First-principles data

a free-standing (011) film of 8 cation layers cut from monoclinic (P21/c) Hf0.5Zr0.5O2, Hf and Zr in alternate planes, with 1 × (O replaced by 2 Cl) on each face per 38 Å² cell | r2SCAN+rVV10 (remark: not checked against measurements) | mean bond length of Cl bound to 1 cation (at the face with the lower vacuum level) 2.34 Å | mean Bader charge of Cl bound to 1 cation (at the face with the lower vacuum level) -0.63 e | mean bond length of Cl bound to 2 cations (at the face with the lower vacuum level) 2.68 Å | mean Bader charge of Cl bound to 2 cations (at the face with the lower vacuum level) -0.67 e | mean bond length of O bound to 3 cations (at the face with the lower vacuum level) 2.10 Å | mean Bader charge of O bound to 3 cations (at the face with the lower vacuum level) -1.30 e